DFT results

Formula  Symmetry  System  Theory  Remark  Result
cubic Nb6NiAu  Pm-3, No. 200  cobalt substituting for nickel (CoNi), substituted fraction x = 1/4  r²SCAN  -  a 5.146 Å; ⟨dNN⟩ (dopant site, 12-fold coordination) 2.857 Å; per-atom volume change ΔV/V0 -0.088 %
D0c Pt3Al  -  lead substituting for aluminum (PbAl), substituted fraction x = 1/8  r²SCAN  -  a 5.524 Å; c 7.893 Å; ⟨dNN⟩ (dopant site, 12-fold coordination) 2.860 Å; per-atom volume change ΔV/V0 2.038 %
ilmenite cadmium metastannate  R-3, No. 148  mercury substituting for cadmium (HgCd), substituted fraction x = 1/8  r²SCAN  -  a 5.486 Å; c 15.04 Å; ⟨dNN⟩ (dopant site, 6-fold coordination) 2.425 Å; per-atom volume change ΔV/V0 0.517 %
Ni2Ge  P63/mmc  Cd substituting for Ge, 1 in 12  r²SCAN  -  a 4.004 Å; c 5.042 Å; ⟨dNN⟩ (dopant site, 11-fold coordination) 2.608 Å; per-atom volume change ΔV/V0 1.379 %
triclinic Pd3As  P1, No. 1  -  r²SCAN  -  a 4.839 Å; b lattice parameter 7.514 Å; c 7.514 Å
tetragonal CrBO4  I-4, No. 82  -  HSE  -  a 4.565 Å; c 7.260 Å; density 2.783 g/cm³; average nearest-neighbor distance 1.501 Å; minimum atomic pair distance r_min 1.464 Å
monoclinic Mg3Zn8Ga  Cm, No. 8  -  r²SCAN  -  a 8.896 Å; b lattice parameter 5.162 Å; c 8.876 Å
Ta3ReSe8  Imm2  -  r2SCAN+rVV10  -  a 3.397 Å; b lattice parameter 25.90 Å; c 5.881 Å
tetragonal Fe2CrCSn  P4/mmm, No. 123  manganese substituting for chromium (MnCr), x_Mn = 16.7%  GGA-PBEsol  -  a 3.826 Å; c 3.865 Å; ⟨dNN⟩ (dopant site, 2-fold coordination) 1.918 Å; per-atom volume change ΔV/V0 -0.251 %
tetragonal Ba2SrIn  P4/mmm, No. 123  tin substituting for indium (SnIn), x_Sn = 10%  r²SCAN  doubtful: the k-mesh, or the interpolation on it, may be too coarse  a 4.347 Å; c 10.64 Å; per-atom volume change ΔV/V0 -0.233 %
WRuIr2O8  Cmm2  -  r²SCAN  -  a 6.452 Å; b lattice parameter 6.559 Å; c 6.203 Å
MgZn2SSe2  Imm2  As substituting for Se (next to 4 Zn), 1 in 10  r²SCAN  -  a 3.940 Å; b lattice parameter 4.030 Å; c 17.19 Å; ⟨dNN⟩ (dopant site, 4-fold coordination) 2.433 Å; per-atom volume change ΔV/V0 0.027 %
monoclinic ZrTiN2  C2, No. 5  -  GGA-PBEsol  -  a 10.77 Å; b lattice parameter 6.229 Å; c 5.375 Å
orthorhombic BeZnTe2  Pmn21, No. 31  bismuth substituting for tellurium (BiTe) (next to 3 Be and 1 Zn), substituted fraction x = 1/16  r²SCAN  -  a 4.163 Å; b lattice parameter 8.338 Å; c 5.885 Å; ⟨dNN⟩ (dopant site, 4-fold coordination) 2.548 Å; per-atom volume change ΔV/V0 0.254 %
monoclinic Sn7Ge9  Cm, No. 8  -  r²SCAN  -  a 7.442 Å; b lattice parameter 4.297 Å; c 28.27 Å
Cs2BaCd2S4  C2/m  -  r²SCAN  -  a 16.94 Å; b lattice parameter 4.395 Å; c 8.399 Å; density 4.288 g/cm³; average nearest-neighbor distance 2.838 Å; lattice parameter β (conventional cell) 110.5 degrees
triclinic TlCr3Se5  P-1, No. 2  nickel substituting for chromium (NiCr) (site 3 of 4), substituted fraction x = 1/12  GGA-PBEsol  doubtful  a 3.612 Å; b lattice parameter 10.05 Å; c 11.16 Å; ⟨dNN⟩ (dopant site, 6-fold coordination) 2.466 Å; per-atom volume change ΔV/V0 -1.315 %
monoclinic InAl3P4  Pm, No. 6  boron substituting for aluminum (BAl) (site 2 of 3), substituted fraction x = 1/12  r²SCAN  -  a 6.400 Å; b lattice parameter 3.886 Å; c 6.770 Å; ⟨dNN⟩ (dopant site, 4-fold coordination) 2.058 Å; per-atom volume change ΔV/V0 -3.172 %
Ga2TeS  -  sheet  r²SCAN  -  a 3.871 Å; b lattice parameter 6.621 Å; out-of-plane distance between the outermost atoms 5.176 Å
tetragonal RuIr3  P4/mmm, No. 123  gold substituting for iridium (AuIr) (next to 8 Ir and 4 Ru), substituted fraction x = 1/24  r²SCAN  -  a 2.711 Å; c 7.682 Å; ⟨dNN⟩ (dopant site, 12-fold coordination) 2.757 Å; per-atom volume change ΔV/V0 0.653 %
cubic VIr3  Pm-3m, No. 221  arsenic substituting for iridium (As_{Ir}), substituted fraction x = 1/24  r²SCAN  -  a 3.814 Å; ⟨dNN⟩ (dopant site, 12-fold coordination) 2.737 Å; per-atom volume change ΔV/V0 0.326 %
trigonal Ti2As  P31m, No. 157  molybdenum substituting for titanium (MoTi) (11-fold site), substituted fraction x = 1/18  r²SCAN  -  a 6.842 Å; c 3.543 Å; ⟨dNN⟩ (dopant site, 11-fold coordination) 2.885 Å; per-atom volume change ΔV/V0 -0.252 %
monoclinic Ge7SSe2Te4  Cm, No. 8  -  r²SCAN  -  a 7.711 Å; b lattice parameter 4.070 Å; c 23.42 Å
WSTe  -  bismuth substituting for tellurium (BiTe) in a sheet, substituted fraction x = 1/12  r²SCAN  -  a 3.351 Å; b lattice parameter 5.810 Å; out-of-plane distance between the outermost atoms 3.981 Å; ⟨dNN⟩ (dopant site, 3-fold coordination) 2.892 Å; change in the in-plane area per atom -0.323 %